Calculated properties

Q: What does HSE give for orthorhombic ordered Sc0.625In0.25Al0.125N in C222?
A: The theoretical widest gap near the Fermi level is 1.926 eV and the theoretical gap between filled and empty levels is 1.926 eV.

When undoped LiNbO3 (R3c) is measured, the optical gap is 3.8 eV (single crystal, onset of fundamental absorption, approximate).
Task: estimate the evGW0@r2SCAN result for a Te substitutional on Nb (Te_{Nb}) in ilmenite-type lithium niobate (1 out of 8).
Answer: theoretical widest gap near the Fermi level 2.984 eV and theoretical gap between filled and empty levels 1.714 eV

Task: estimate the HSE result for a neutral Te antisite on the S site (Te_{S}) in trigonal SnPb2S2Te in P-3m1 (24-atom supercell).
Answer: theoretical widest gap near the Fermi level 0.566 eV and theoretical gap between filled and empty levels 0.566 eV

Q: What does HSEsol give for hexagonal SnCuLa3S7 in P63?
A: The theoretical widest gap near the Fermi level is 2.874 eV and the theoretical gap between filled and empty levels is 2.874 eV.

Q: What does r2SCAN+D4 give for a neutral vacant O site (Va_{O}) (site 1 of 3) in monoclinic LaTeO4F in C2/m (28-atom supercell)?
A: The theoretical widest gap near the Fermi level is 3.221 eV and the theoretical gap between filled and empty levels is 3.221 eV.

When undoped AgGaO2 (α, delafossite, R-3m) is measured, the band gap is 2.38 eV.
Q: What does r²SCAN give for Br substituting for O in α-AgGaO2 in R-3m (1 in 14)?
A: The theoretical widest gap near the Fermi level is 0.798 eV and the theoretical gap between filled and empty levels is 0.000 eV.

Task: estimate the HSE result for an Al substitutional on Be (Al_{Be}) in hexagonal BeNaP in P-6m2 (8.33% Al-doped).
Answer: theoretical widest gap near the Fermi level 1.044 eV and theoretical gap between filled and empty levels 0.000 eV

Task: estimate the r²SCAN result for a Se substitutional on P (Se_{P}) (3-fold site) in monoclinic InCdCsP2 in C2/m (1 out of 12).
Answer: theoretical widest gap near the Fermi level 0.786 eV and theoretical gap between filled and empty levels 0.000 eV